Simulation summary

At the Boltzmann equation in r²SCAN+rVV10 level, Mg3W3Si4O10S6F2 (Cm, #8) (temperature: 300) shows an average lattice thermal conductivity at 300 K (r2SCAN+rVV10) of 47.0 W m⁻¹ K⁻¹, a mean relative phonon linewidth at 300 K (BTE, r2SCAN) of 0.64 % and a Wigner coherence term as a fraction of the total lattice thermal conductivity at 300 K (r2SCAN, Boltzmann transport) of 1.31 %.

According to r²SCAN+U, chromium titanium oxide (Cr2TiO5) (C2/c, #15) has a volume per atom of 10.2 A^3/atom.

According to HSE, Au2SbAsTe2 (Cc, #9) has a calculated band gap of 0.55 eV.

According to HSE, YSiBr5 (P21/m, #11) has a calculated band gap of 2.55 eV.

According to HSE06+D3, GaTeBr (Cmc21, #36) has a formation energy of -0.65 eV/atom.

According to r²SCAN, the (111) surface of Ga4GeS4 (Pa-3) (remark: may be polar) has a γ_surf of 0.77 J m-2.

At the r²SCAN+U level, KPb2MgZnV3O12 (Ibca, #73) shows a bulk modulus K of 101 GPa.

At the r²SCAN level, a (001)-oriented surface of calcium lead oxide (Ca2Pb3O8) (C2/m, #12) shows a γ_surf of 0.43 J m-2.

According to r²SCAN, cerium(IV) germanate (I41/a, #88) (temperature: 300) has a r2SCAN BTE lattice thermal conductivity along c at 300 K of 6.11 W m⁻¹ K⁻¹.

At the HSE level, CaCdZnSb2 (P3m1) shows a calculated direct band gap of 0.56 eV.

At the r²SCAN level, NaLi2BaYCd2Sb4 (P21/m, #11) shows a formation energy of -0.82 eV/atom.

According to r²SCAN, silver (C2/m, #12) has a mass per unit volume of 10.26 g/cm³, an energy relative to competing phases of 27 meV per atom, a cohesion energy of 2.84 eV/atom and a D(EF) of 0.26 per eV per atom. When Ag (Fm-3m) is measured, the cohesive energy is 284.55 kJ/mol (enthalpy of atomization at 298 K). When Ag (cubic close-packed, Fm-3m) is measured, the density is 10.5 g/cm³.

According to r²SCAN, quasi-harmonic to first order, calcium peroxide (C2/c, #15) has a mean linear thermal expansion coefficient at 300 K from r2SCAN of 13.2 10⁻⁶/K, a r2SCAN average linear TEC in the range 300–1000 K of 14.9 10⁻⁶/K, an average Grüneisen parameter at 300 K (r2SCAN) of 1.47 and a thermal pressure coefficient αK_T at 300 K calculated with r²SCAN of 3.92 MPa/K.

According to HSE, magnesium hafnium nitride (MgHfN2) (I41/amd, #141) has a calculated direct band gap of 1.79 eV, a mass per unit volume of 8.59 g/cm³ and an energy relative to competing phases of -148 meV per atom.

At the r²SCAN level, Y2CF2 (P63mc, #186) shows a mass per unit volume of 5.12 g/cm³, an energy relative to competing phases of 18 meV per atom and a cohesion energy of 6.21 eV/atom.

According to r²SCANh, CdSn3GeTe3Se2 (P3m1, #156) has a total magnetic moment per atom of 0.00 Bohr magnetons per atom.